Simulation summary

crystal	space group	case	method	result
CuNi2Co3	P4/mmm	on the lattice of PtNi2Co3	r2SCAN+rVV10	total magnetic moment per atom 1.19 μB per atom
trigonal Ba3Mg2	P-3m1, No. 164	-	rSCAN	N(E) within ~0.2 eV of EF 1.273 states/eV per atom
orthorhombic IrGaS	Pmn2_1, No. 31	-	DD-r2SCANH	calculated smallest valence-to-conduction band gap at the same k-point 1.379 eV
hexagonal Hf3Sn	P6_3/mmc, No. 194	-	r2SCAN+SOC	N(E) within ~0.2 eV of EF 0.722 states/eV per atom
CdZn2STe2	I-4m2	-	Stillinger-Weber (force field)	elastic tensor component C44 31.22 GPa; Hill-averaged Poisson ratio 0.327; polycrystalline longitudinal elastic wave velocity vl 4.191 km s⁻¹; transverse elastic wave velocity in the polycrystal 2.124 km s⁻¹; Debye temperature (elastic) 236.4 K
tetragonal Li4TiS4	I-42m, No. 121	-	HSE12s	frequency of the lowest Γ-point optical mode (negative values denote imaginary frequencies) 120.5 cm-1
orthorhombic IrCoSi2	Pmn2_1, No. 31	-	HISS	N(E) within ~0.2 eV of EF 0.046 states/eV per atom
LiScAlBiO6	R3	+3% uniaxial strain along [1-100]	DFT-r2SCAN	unit-cell parameter c 13.77 Å; ρ_calc 5.741 g/cm3; mean nearest-neighbor separation 1.970 Å; distance from aluminum to the closest atom in its first coordination shell 1.890 Å; maximum first-shell Al–neighbour separation r_max 1.988 Å; mean transverse strain ε_trans -0.828 %
trigonal TiPt3S6Te2	P3m1, No. 156	-	r2SCAN+D3(BJ)	total magnetic moment per atom 0.04 μB per atom
InGa2AlSb4	I-4	-	DFT-r2SCAN	ΔHf -0.24 eV per atom
Cd5S3Te2	I-4m2	-	Stillinger-Weber (force field)	bulk modulus B0 51 GPa
tetragonal Y2RhNi	P4/mmm, No. 123	-	DFT-PBEsol	ρ_calc 7.425 g/cm3; mean nearest-neighbor separation 2.906 Å; length of lattice vector a 3.345 Å; unit-cell parameter c 6.782 Å; mean Y-site bond distance (CN = 8) 2.911 Å
tetragonal CaBeF4 (calcium tetrafluoroberyllate)	I4_1/a, No. 88	[110], [001] shear strain component = +5.4%	DFT-r2SCAN	E_strained − E_unstrained 4.767 meV atom⁻¹; stress in shear 2.608 GPa
NbPtNi4	F-43m	-	DFT-HSE06	atomic volume 12.1 Å^3/atom
rhombohedral PbSn4S5	R-3m, No. 166	-	vdW-DF2	ΔHf -0.62 eV per atom
CsMgAs	P4/nmm	-	PET-OMAD-S (machine-learned potential)	frequency of the lowest Γ-point optical mode (negative values denote imaginary frequencies) 57.17 cm-1; mean κ_lat (T = 300 K) 2.317 W m⁻¹ K⁻¹; κph(300 K) perpendicular to the c axis 3.017 W m⁻¹ K⁻¹; lattice thermal conductivity in the c direction at room temperature 0.916 W m⁻¹ K⁻¹; Tr(κL)/3 at room temperature with zero isotopic mass variance 2.348 W m⁻¹ K⁻¹